DFT results

optB88-vdW//rev-vdW-DF2 run on gas-to-solid reaction forming one WSi2(s) from WCl6(g) and 5 SiH2I2(g), with 3 SiCl2(g) and 10 HI(g) as by-products (remark: this method missed its lab check, putting depositions too far uphill) finished: E_elec(products) − E_elec(reactants) = 6.83 eV, thermodynamic driving force as ΔG of reaction at 200 °C, each gas at 1 bar = 1.73 eV, thermodynamic driving force as ΔG of reaction at 300 °C, each gas at 1 bar = 0.79 eV, thermodynamic driving force as ΔG of reaction at 400 °C, each gas at 1 bar = -0.15 eV
r²SCAN run on amorphous InGaZnO4 of low density (4.75 g/cm³), O atom (bonded to 2 Ga and 2 Zn; 3.72 Å from the defect) at interstitial H (charge -1; as a hydroxyl; nearest metals Ga at 2.4 Å, Ga at 2.5 Å, Zn at 2.5 Å, Zn at 3.2 Å and In at 3.4 Å) (remark: not checked against measurements; a learned potential made the glass; metals trap two of the electrons, and in HSE06 such forms are almost never as stable as charge +1; includes a lasting rearrangement of the glass; without the cell's charged background, about 0.2 eV higher per unit of positive charge; with the core hole its sign may differ) finished: initial-state O 1s core-level binding energy shift relative to the O average in the defect-free film = 0.95 eV, defect-induced initial-state shift in the O 1s binding energy of the same atom = 0.20 eV
HISS run on HfSiO4 (hafnium silicate) (space group I4_1/amd), Hf vacancy defect, total spin moment of 1 μB in the -1 charge state and 0 μB in the -2 charge state (remark: one charge is never the lowest (negative U); such values missed their lab check) finished: Franck–Condon relaxation energy in charge state -1 after a vertical transition from charge state -2 = 1.59 eV, mean number of phonons emitted (Huang–Rhys factor) on relaxing in charge state -1 from the charge -2 geometry = 38, effective vibrational energy ħΩ of the charge -1 state along the -1/-2 configuration coordinate = 37 meV, Franck–Condon relaxation energy in charge state -2 after a vertical transition from charge state -1 = 1.69 eV, mean number of phonons emitted (Huang–Rhys factor) on relaxing in charge state -2 from the charge -1 geometry = 35, effective vibrational energy ħΩ of the charge -2 state along the -1/-2 configuration coordinate = 44 meV
HSE06 on r²SCAN geometries run on amorphous indium gallium zinc oxide with an atomic ratio of In:Ga:Zn = 1:4:1, Ga atom (bonded to 5 O; 3.47 Å from the defect) at an O vacancy (charge 0; the missing O was bonded to 1 In and 2 Ga; nearest metals Ga at 1.6 Å, Ga at 1.7 Å, In at 2.0 Å, Ga at 3.0 Å and Ga at 3.3 Å) (remark: such values missed their lab check; a learned potential made the glass) finished: ⁷¹Ga NMR quadrupolar coupling parameter C_Q = -9.2 MHz
transition-state theory on rev-vdW-DF2//r²SCAN+rVV10 run on non-crystalline SiO2 with 4.1 surface OH groups per square nanometer, reaction O-[C5H15N2Si]* + Ru(EtCp)2 → O-Ru(EtCp)* + [C5H15N2Si]EtCp (Ru(EtCp)2 = bis(ethylcyclopentadienyl)ruthenium) at a full inhibitor layer of tris(dimethylamino)(methyl)silane (bound by SiMe(NMe2)3 + H* → SiC5H15N2* + C2H7N; 1.4 per nm²), less one molecule per cell,, 10 Pa gas pressure, 1.45 nm² cell (remark: not checked against measurements; from a constrained structure, not a true saddle; one patch of a glass that a learned potential made; the final products' energy is unknown; the slab has a lower form; with estimated vibrations) finished: log10 of the site-normalized net reaction rate in s⁻¹ at 150 °C, with competing channels neglected = -49.9, log10 of the site-normalized net reaction rate in s⁻¹ at 250 °C, with competing channels neglected = -40.7, log10 of the site-normalized net reaction rate in s⁻¹ at 350 °C, with competing channels neglected = -34.4
r²SCAN run on alpha-Ga2O3 (space group R-3c), Si on Ga's site, charge +1 finished: minimum principal value of the onsite force-constant tensor Φ_ii of the silicon atom = 22.3 eV/Å², on-site force constant of Si along the intermediate principal axis = 25.5 eV/Å², on-site force constant of Si along the stiffest direction = 25.5 eV/Å²
r²SCAN+rVV10 run on imidazole adsorbed on TiN(111), with a full layer of O in the places of the next N, molecular adsorption, coverage 1.08 nm⁻² (remark: an idealized termination; a bond of the surface opens) finished: shortest adsorbate–surface N–Ti distance = 2.09 Å, maximum change in C–N bond length upon adsorption = -0.018 Å
harmonic transition-state theory on RPBE//rev-vdW-DF2 run on SiH3Cl* decomposition to SiH3* + Cl* on the Si termination of C49-TiSi2(021) in the a < c < b cell setting (remark: further bonds break past the saddle; the reactant is unbound in this method, so this means little) finished: base-10 logarithm of the forward reaction rate constant in s⁻¹ at 200 °C = 10.7, base-10 logarithm of the forward reaction rate constant in s⁻¹ at 300 °C = 10.9, base-10 logarithm of the forward reaction rate constant in s⁻¹ at 400 °C = 11.1
PBEsol + Boltzmann transport run on Heusler SnCuRh2 (remark: the same calculation in r2SCAN missed its lab check) finished: electron-phonon resistivity ρ_e-ph at T = 295 K = 4.75 μΩ·cm, electron-phonon resistivity ρ_e-ph at T = 373 K = 6.07 μΩ·cm, electron-phonon resistivity ρ_e-ph at T = 673 K = 10.9 μΩ·cm
HSE06 run on Sb on In's site beside a vacancy of Se in free-standing monolayer InSe (remark: a lower bound, as the guest's own compounds aren't counted; not checked against measurements) finished: E_form (neutral, In-rich, solid Sb reservoir) = 2.09 eV, E_form (neutral, Se-rich, solid Sb reservoir) = 2.09 eV
RPBE run on Pt5Ca (space group P6/mmm) (remark: not checked against measurements) finished: electron-phonon coupling constant λ = 0.359, transport electron-phonon coupling constant λ_tr along a = 0.397, transport electron-phonon coupling constant λ_tr along c = 0.385, Allen-Dynes logarithmic average phonon frequency = 9.43 meV
PBEsol on HSE06 geometries run on 3C-silicon carbide, Si vacancy defect complexed with O incorporated on the C sublattice, 3C polytype, charge 0, spin 1, about C3v symmetry, nucleus: Si with 4 C at 1.88 to 1.89 Å, 4.66 Å from the atom with the most spin, mean of 6 alike finished: net unpaired spin inside the atomic Voronoi polyhedron = 0.005 electrons
r²SCAN+rVV10 run on a single Co adatom on Mo(110) with Ni in a quarter of its top layer (remark: not checked against measurements; the added element's arrangement is assumed) finished: lowest hopping diffusion barrier = 0.761 eV, exchange diffusion barrier with a surface atom = 1.020 eV
r²SCAN+rVV10 run on NiCp2 adsorbed on bare α-Al2O3(0001), molecular adsorption, coverage 0.73 nm⁻² (remark: not checked against measurements; partly dissociated, with a bond stretched by over 18%) finished: energy of adsorption, negative when adsorption is favorable = -2.17 eV
r²SCAN + Landauer transport run on C-decorated hcp Ru (8 -9 1 5)/(4 -3 -1 -15) 86° asymmetric GB, lowest-energy configuration from the search, coverage 3.86 nm⁻² (remark: this method missed its lab check on pure metals' clean boundaries; the solute changed the boundary's structure) finished: ΔRA relative to the clean boundary = -0.019 fΩ m², area-normalized resistance = 0.795 fΩ m², 1 − T̄ for electrons incident from the (8 -9 1 5) grain (T̄ = mean transmission probability) = 53.6 %, 1 − T̄ for electrons incident from the (4 -3 -1 -15) grain (T̄ = mean transmission probability) = 59.6 %, conductance per area from the Landauer formula = 0.7118 ×10¹⁵ S/m²
rev-vdW-DF2 run on the reaction SiI* → I* + Si* on Cu(111) (remark: this method missed its lab check; the saddle is mainly another motion than the bond's breaking) finished: E_a from the adsorbed reactant = 0.21 eV
harmonic transition-state theory on optB88-vdW//rev-vdW-DF2 run on the reaction AlH(CH3)2Br* + TaBr4* → Al(CH3)2Br* + TaHBr4* on Al-terminated Al3Ta(110) (remark: the same calculation in rev-vdW-DF2 missed its lab check on barriers; close to its periodic image, so may depend on the cell's size; the barrier may be too low, as DFT didn't follow the whole path; a much lower path may exist) finished: log10 k_fwd (s⁻¹ per site, unit coverages) at 200 °C = -12.0, log10 k_fwd (s⁻¹ per site, unit coverages) at 300 °C = -7.9, log10 k_fwd (s⁻¹ per site, unit coverages) at 400 °C = -5.0, lg(k_rev/s⁻¹) at 300 °C, site-normalised, unit coverages = -5.6
PBEsol run on OH/H-terminated Si(100)-(2×1) (one of each per dimer, all OH on the same side of the dimer row), band of the bend of SiH bonded to three Si (4 modes per cell) at the reacting site after the step O-H* + MoO2Cl2 → O-MoO2Cl* + HCl, simulation cell of 1.2 nm² (remark: not checked against measurements; the product may have lower forms; rough, from few k-points) finished: IR band intensity per simulation cell (sum over both field directions parallel to the surface) = 1100 km/mol
PBE0-D3(BJ) on r²SCAN+rVV10 geometries run on organosilicate glass (SiCOH) with two methyl groups to three Si (modelled as Si27C18O45H54), one H2O molecule, at one cell's bottleneck, in a ring of 7 Si and 7 O atoms, centred 2.22 Å from the nearest atom of the undisturbed glass, closest contact H to H 1.95 Å (remark: not checked against measurements; the glass is a bond-switching model; a lower path may be missing) finished: bottleneck energy of the easiest permeation path through the glass, relative to the permeant in vacuum = 0.17 eV, energy barrier for diffusion along the easiest path through the glass (highest point minus lowest-energy site) = 0.59 eV
RPBE-D3//r²SCAN+rVV10 run on HCl/GaP(110), clean surface, coverage 0.80 per nm², reacted: split into Cl (on Ga) and H (on P), 1 Cl-H bond opened (remark: the same calculation in r2SCAN+rVV10 missed its lab check; other products may be lower) finished: reactive adsorption energy relative to the gas-phase molecule (negative = exothermic) = -1.20 eV
transition-state theory on RPBE with PBEsol's prefactor run on single molybdenum atom on the (0001) face of titanium (remark: the same calculation in r2SCAN+rVV10 missed its lab check on barriers; functionals disagree on its spin; only a scale, as the barrier is under 3 kT) finished: rate constant k_hop(400 °C) per path, easiest direction = 1.3e+11 s⁻¹
r²SCAN ΔSCF run on amorphous indium gallium zinc oxide with an atomic ratio of In:Ga:Zn = 5:1:6, O atom (neighbours Zn at 1.88 Å (which has 4 O), Zn at 1.92 Å (4 O), In at 2.11 Å (6 O); 3.79 Å from the defect) at an O vacancy holding one H (charge -1; as H on metal; the missing O was bonded to 2 In and 2 Zn; nearest metals Zn at 1.9 Å, In at 2.1 Å, In at 2.1 Å, Zn at 2.5 Å and In at 3.2 Å) (remark: not checked against measurements; a learned potential made the glass; it may ionize in a larger cell; metals trap two of the electrons, and in HSE06 such forms are almost never as stable as charge +1; without the cell's charged background, about 0.2 eV higher per unit of positive charge) finished: O 1s chemical shift in binding energy, referenced to the average of all O sites in the defect-free film = -0.38 eV
HSE06 on r²SCAN geometries run on amorphous In-Ga mixed oxide with a molar In-to-Ga ratio of 3:1, In atom (bonded to 4 O; to 5 O without the defect; 2.63 Å from the defect) at an O vacancy holding one H (charge +1; as H on metal; the missing O was bonded to 2 In and 1 Ga; nearest metals Ga at 1.8 Å, In at 2.6 Å, In at 2.6 Å, Ga at 2.9 Å and In at 3.6 Å) (remark: such values missed their lab check, which had only other elements; a learned potential made the glass) finished: indium-115 quadrupolar coupling C_Q = -358 MHz
transition-state theory on r²SCAN-D4//PBE0-D3(BJ) run on gas-phase reaction VO(NMe2)3 → V(O)H(NMe2)2 + MeN=CH2 (remark: not checked against measurements) finished: log10 of the high-pressure-limit unimolecular rate constant k∞ in s⁻¹ at 200 °C = -9.8, log10 of the high-pressure-limit unimolecular rate constant k∞ in s⁻¹ at 300 °C = -5.8, log10 of the high-pressure-limit unimolecular rate constant k∞ in s⁻¹ at 400 °C = -2.9